DFT results

With hybrid DFT (HSE06), we obtain for a H<sub>i</sub>-V<sub>B</sub> pair in h-BN [P6<sub>3</sub>/mmc] (at the measured lattice, charge -1, spin 1/2, about C2v symmetry, nucleus: B with 3 N at 1.44 to 1.45 Å, 3.78 Å from the atom with the most spin, mean of 2 alike) a ¹¹B quadrupolar coupling constant C<sub>Q</sub> of 3.69 MHz, an EFG asymmetry (V<sub>xx</sub> − V<sub>yy</sub>)/V<sub>zz</sub> of 0.08, a Voronoi spin population of the atom of 0.004 electrons, an integrated s spin density inside the atomic PAW sphere of 0.001 electrons and a p-orbital spin population in the atom's PAW sphere of 0.003 electrons.